First-principles data

Al7 B1 N8 [Cm], Y-on-B substitution (YB), ordered alloy / DD-RSH-CAM (remark: this charge state isn't settled) / shortest Y–N separation, defect charge +1: 2.17 angstrom / displacement of Y from the lattice site in charge state +1: 0.16 angstrom / shortest Y–N separation, defect charge 0: 2.19 angstrom / displacement of Y from the lattice site in charge state 0: 0.18 angstrom / shortest Y–N separation, defect charge -2: 2.18 angstrom / displacement of Y from the lattice site in charge state -2: 0.17 angstrom